Compound  Symmetry  System  Functional  Remark  Result
isolated neutral P–Sc diatomic system  -  state: lowest found, energy reference: free atoms  scalar-relativistic PBE0  not checked against measurements  potential energy of interaction with the atoms 0.15 Å apart 10954.1 eV; potential energy of interaction with the atoms 0.2 Å apart 6276.4 eV; potential energy of interaction with the atoms 0.25 Å apart 3987.3 eV; potential energy of interaction with the atoms 0.3 Å apart 2742.3 eV; potential energy of interaction with the atoms 0.35 Å apart 1883.7 eV; potential energy of interaction with the atoms 0.4 Å apart 1325.6 eV
amorphous In-Zn oxide (In:Zn = 2:1)  -  O atom (neighbours In at 2.12 Å (which has 5 O), In at 2.13 Å (3 O), Zn at 2.19 Å (5 O), In at 2.23 Å (6 O); 2.92 Å from the defect) at an O vacancy holding one H (charge 0; as H on metal; the missing O was bonded to 3 In; nearest metals In at 1.7 Å, Zn at 2.4 Å, In at 2.5 Å, Zn at 2.5 Å and Zn at 3.2 Å)  r²SCAN  not checked against measurements; a learned potential made the glass; the structure isn't a minimum in HSE06; it may ionize in a larger cell; this form is never the stable one in HSE06  isotropic hyperfine interaction constant of the ¹⁷O nucleus -23.6 MHz; ¹⁷O hyperfine coupling A_xx (smallest-magnitude principal value) -16.2 MHz; ¹⁷O hyperfine principal value (intermediate in magnitude) -16.4 MHz; ¹⁷O hyperfine principal value (largest in magnitude) -38.1 MHz
gas-phase ion-pair formation e⁻ + Al(EtCp)Me2 → AlMe2⁺ + EtCp⁻ + e⁻  -  -  ωB97M-V//ωB97X-D3(BJ)  not checked against measurements  0 K thermochemical threshold energy 7.82 eV
HF-aided breaking of the Si-Cl bond of SiH3-Cl by H2O under aqueous conditions  -  3 additional explicit water molecules, 1 M etchant, associative mechanism  ωB97M-V/SMD//B3LYP-D4  this method missed its lab check  ΔG of the reactant complex vs. separated reactants (25 °C) 24.1 kJ mol⁻¹; ΔG of the adduct intermediate with respect to the separate reactants at 25 °C 23.6 kJ mol⁻¹; relative Gibbs energy of TS2 at 25 °C (Si-Cl cleavage and 4 H transfers, separated reactants set to zero) 32.5 kJ mol⁻¹; Gibbs free energy change from the separated reactants to the product complex at 25 °C 6.4 kJ mol⁻¹
adsorbate-free Mo (110) facet  -  surface Mo atom (bonded to 10 Mo, and to C and W of the adsorbate; level with the adsorbate-free surface's top heavy atom) beside the adsorbed product of the step W(CO)6 → W(CO)5* + CO*, surface coverage 0.89 nm⁻²  PBEsol ΔSCF on r2SCAN+rVV10 geometries  its lab check passed, but had no case like this; the product may have lower forms  Mo 3d5/2 core-level binding energy relative to E_F (calibrated against one experimental peak) 227.68 eV; Mo 3d5/2 binding energy shift relative to the substrate peak -0.22 eV
fluorinated (-111) surface of monoclinic HfO2 with 18.3 F atoms per nm²  -  surface Hf atom (bonded to 3 O and 4 F, and to S of the adsorbate; 2.1 Å below the adsorbate-free surface's top heavy atom) beside intact adsorbed EtSH, surface coverage 0.76 nm⁻²  r2SCAN ΔSCF on r2SCAN+rVV10 geometries  its lab check passed, but had no case like this; the surface is metastable, as it has a lower form; a bond of the surface opens; less sure for a transition metal in a compound  Hf 4f7/2 binding energy shift relative to the substrate peak 0.84 eV; Hf 4f7/2 XPS shift due to initial-state effects, measured from the substrate's own peak 0.76 eV; Hf 4f7/2 core-level shift from the substrate line (final-state part only) 0.08 eV
GaAs  F-43m  coherent twin boundary on (111), a rotation twin, under 3% tensile strain along the plane's normal, counting the work against that constant stress, repeated every 34 Å  r²SCAN  not checked against measurements; a shift away from the gap comes only from the repetition  calculated bandgap narrowing 0.003 eV; ΔE_VBM (E_VBM minus that of the perfect crystal) 0.010 eV; conduction band offset relative to the perfect crystal (positive upward) 0.007 eV
wurtzite AlN  P63mc  N on Al's site, charge -3, spin 1/2, about C1 symmetry, nucleus: Al with 4 N at 1.79 to 1.89 Å, 1.79 Å from the atom with the most spin  r2SCAN on HSE06 geometries  -  e²qQ/h of ²⁷Al 7.65 MHz; local spin population from Voronoi analysis 0.025 electrons
gaseous MoO2Cl(NMe2)  -  name: chloro(dimethylamido)dioxomolybdenum  ωB97M-V//ωB97X-D3(BJ)  -  weight of N-centered 2p orbitals in the vertical-ionization hole orbital 56 %; weight of H-centered 1s orbitals in the vertical-ionization hole orbital 14 %; weight of O-centered 2p orbitals in the vertical-ionization hole orbital 11 %; weight of Cl-centered 3p orbitals in the vertical-ionization hole orbital 7 %; weight of Mo-centered 4d orbitals in the vertical-ionization hole orbital 6 %; weight of C-centered 2p orbitals in the vertical-ionization hole orbital 4 %
gas-phase reaction Bi(OEt)3 → Bi(OH)(OEt)2 + C2H4  -  -  PBE0-D3(BJ)  -  size of the imaginary frequency along the reaction coordinate at the transition state 1815 cm⁻¹; d_TS(C-H), breaking bond 1.446 angstrom; d_TS(O-C), breaking bond 1.816 angstrom; length of the incipient O-H bond at the first-order saddle point 1.213 angstrom
the gas-phase abstraction RhCl(PF3)2 + SiH3 → Rh(PF3)2 + SiH3Cl  -  -  CCSD(T)//ωB97X-D3(BJ)  the same calculation in ωB97M-V missed its lab check on transition metals' reaction enthalpies  Δ_rH(298 K) -84.8 kJ mol⁻¹
reaction 2 Co(iPr-dad)2(g) + 9 Al(N(CH3)2)3(g) → Co2Al9(s) + 14 CH3CHCH2(g) + 35 HCN(g) + 71/2 H2(g) + 9 CH4(g)  -  iPr-dad: 1,4-diisopropyl-1,4-diazabutadiene  r2SCAN+rVV10//rev-vdW-DF2  this method missed its lab check, putting depositions too far uphill  ΔE_el for the reaction 79.53 eV; Δ_rG at 200 °C, p_i = 1 bar for every gas 9.66 eV; Δ_rG at 300 °C, p_i = 1 bar for every gas -2.46 eV; Δ_rG at 400 °C, p_i = 1 bar for every gas -14.61 eV
wurtzite ZnO  P63mc  F on O's site next to a vacancy of Zn, charge +1, spin 1, about Cs symmetry, nucleus: Zn with 4 O at 1.94 to 2.00 Å, 2.0 Å from the atom with the most spin, mean of 2 alike  DD-PBE0 on HSE06 geometries  the isotropic part lacks core polarization  isotropic hyperfine coupling constant of ⁶⁷Zn -9.40 MHz; axial component (A∥ − A_iso)/2 of the ⁶⁷Zn hyperfine tensor -0.93 MHz
β-Si3N4  P63/m  Si on N's site, charge 0, spin 1/2, on the N site with 3 Si at a mean 1.73 Å, about C3h symmetry, nucleus: Si with 3 N at 1.72 to 1.73 Å and 1 Si at 2.12 Å, 2.12 Å from the atom with the most spin, mean of 3 alike  r2SCAN on HSE06 geometries  this charge is never the stable one  local spin population from Voronoi analysis 0.025 electrons
amorphous In-Ga-Zn oxide (In:Ga:Zn = 3:2:1)  -  O atom (bonded to 1 In and 2 Ga; to 2 In and 2 Ga without the defect; 1.86 Å from the defect) at interstitial H (charge +1; as a hydroxyl; nearest metals Zn at 2.4 Å, Ga at 2.5 Å, In at 2.6 Å, In at 2.9 Å and Ga at 3.0 Å)  LAK on r2SCAN geometries  such values missed their lab check; a learned potential made the glass  nuclear quadrupole coupling constant C_Q of ¹⁷O 2.18 MHz
amorphous SiO2 film on amorphous InGaZnO4  -  Zn atom (bonded to 4 O at 1.92 to 2.00 Å; 2.4 Å from the defect's centre; 0.4 Å into the amorphous InGaZnO4 from the interface) at an O vacancy with added 2 H (charge +2; 1.0 Å into the amorphous SiO2 from the interface) in a stack  HSE06 ΔSCF  atoms' shifts narrowly missed their lab check; one small model of the interface; includes a wider rearrangement of the stack  E_B(Zn 2p, with defect) − E_B(Zn 2p, same atom without defect) 0.64 eV
zinc-blende GaSb  -  Zn_i defect  r2SCAN+rVV10 with HSE06 band edges  an unsure finite-size correction; a lower state may be missing; spin-orbit coupling matters here, and is left out; a charge may not be stable  (+2/0) defect level above the top of the valence band 0.19 eV; (+2/0) defect level below the bottom of the conduction band 0.69 eV
a-InGaZnO4 (cooling rate 3 K/ps)  -  hydroxyl's O at interstitial H (charge -1; with two electrons trapped on metals)  r2SCAN ΔSCF  a learned potential made the glass; without the cell's charged background, about 0.2 eV higher per unit of positive charge; some sites may ionize in a larger cell; some sites aren't minima in HSE06; most sites include a lasting rearrangement of the glass; most sites are probably less stable than at charge +1  ΔBE(O 1s) vs. the defect-free film's O mean, avg. of the 3 sites bonded to 1 In + 1 Zn 0.21 eV; ΔBE(O 1s) vs. the defect-free film's O mean, avg. of the 3 sites bonded to 1 In + 2 Zn 0.75 eV
dehydrated amorphous SiO2 with strained, exposed Si sites and 1.4 free OH/nm²  -  C atom (in C3H9Si; bonded to 3 H and Si; one of 3 alike) of reacted SiHMe3 (split into C3H9Si (on O) and H (on Si)), surface coverage 0.69 nm⁻²  r2SCAN ΔSCF on r2SCAN+rVV10 geometries  its lab check passed, but had no case like this; one small patch, and a learned potential made the glass; the surface is metastable, as it has a lower form; other products may be lower  C 1s XPS binding energy referred to the vacuum level of the surface before adsorption and calibrated to a single measured peak 289.64 eV
H3O⁺-assisted cleavage of the Si–O bond by HF in water for the Si(OH)3-OSiF3 cluster model of SiO2  -  3 extra explicit H2O, [preassociated etchant] = 1 M, associative mechanism  r2SCAN-D4/SMD//B3LYP-D4  this method missed its lab check  free energy of activation ΔG_act (25 °C, max. rise from reactants or any prior minimum) 44.7 kJ mol⁻¹; log10 of the per-bond transition state theory rate in s⁻¹ at 25 °C with 1 M preformed etchant complex 5.0
bare monoclinic ZrO2(-111)  -  etch step *Zr + *OH + HCl(g) → *Zr-Cl + H2O(g) (HCl turning OH into H2O; once the site has reacted with 1 HCl), 1.33 nm² cell  rev-vdW-DF2//r2SCAN+rVV10  not checked against measurements  energy barrier from the adsorbed state 0.06 eV; relative energy of the transition state, with the separated reactants as zero -0.35 eV; reverse barrier height referenced to the adsorbed products 0.45 eV
gas-phase reaction AlH2(iPr-amd) → AlH2(CH3) + CH3CH(CH3)NC(CH3)NCHCH3  -  iPr-amd: N,N'-diisopropylacetamidinate  PBE0-D3(BJ)  the same calculation in ωB97M-V missed its lab check on main-group barriers; the saddle lies below the separated products; a bond opens before this saddle, over an unknown barrier  ΔH‡(298 K), single step 216.7 kJ mol⁻¹; activation entropy ΔS‡ at 298 K, 1 bar, one step -20 J/(mol K)
reaction of surface-bound MoI2 with one hydrogen adatom that leaves MoI and HI adsorbed on the Mo/N-terminated (001) face of beta-phase Mo2N  -  -  RPBE//rev-vdW-DF2  this method puts whole depositions too far uphill; the program warned about an electronic state  surface reaction energy ΔE, each adsorbate in its own cell 2.23 eV
gaseous MgS⁻  -  doublet, anion of: magnesium monosulfide  ωB97X-D3(BJ)  -  E_ZPE 0.032 eV; vibrational frequency (harmonic) 508 cm⁻¹